DFT results

Task: estimate the hybrid DFT (HSE06) result for Cs2K2Mg4Sb3As (I4mm, No. 107).
Answer: volume 33.7 Å3/atom

Q: What does DFT (r2SCAN) give for Mo2Ir5Pt (Amm2, No. 38)?
A: The volume is 14.6 Å3/atom.

Task: estimate the SevenNet-l3i5 (machine-learned potential) result for Sc2FeC2 (C2/m).
Answer: volume 13.3 Å3/atom

Q: What does DFT (PBEsol) give for Pt4Pd4Zn (I4/mmm)?
A: The volume is 14.6 Å3/atom.

Task: estimate the DFT (r2SCAN) result for AgCo2NiF8 (Cmmm, No. 65) (remark: not the ground state).
Answer: volume 12.2 Å3/atom

Task: estimate the GAM result for half-Heusler HfRhAs (F-43m, No. 216).
Answer: volume 18.7 Å3/atom

Q: What does hybrid DFT (HSE06) give for CsNaPH (P3m1)?
A: The volume is 27.7 Å3/atom.

Task: estimate the hybrid DFT (HSE06) result for Sr3LaIn4 (P4/mmm, No. 123).
Answer: volume 33.0 Å3/atom